formula & space group & theory & calculated E$_g$^dir [eV] & calculated band gap with SOC [eV] & experimental value \\
\hline
AgBiS$_2$ & C2/c, monoclinic & HSE & 0.71 & 0.20 & AgBiS2 (phase not stated): band gap = 0.9 eV (reflectivity) \\